DFT results

Calculations on a neutral O vacancy (V_O) in tetragonal ZrSiO4 in I41/amd with r²SCAN yield a change of the net moment by a vacancy of 0.00 μB.
With r²SCAN+rVV10, we obtain for a (001) slab of tetragonal LaNiGe in P4/nmm (spin-paired calculation) a surface energy of 0.60 J/m2.
With r²SCAN+rVV10, we obtain for Hf2N2Po in P63/mmc a volume of 16.8 Å³/atom.
Calculations on CsKMg2Cl6 in P-6m2 with HSE yield a calculated band gap of 6.53 eV.